First-principles data

At the r²SCAN level, the (100) surface of Ta2SbSe2 (space group P21/m) shows a molecular H2 adsorption energy (DFT, r2SCAN) of -0.34 eV.
At the PBEsol level, Li3VO4 (space group I-42m) shows a total magnetic moment per atom of 0.00 μ_B/atom.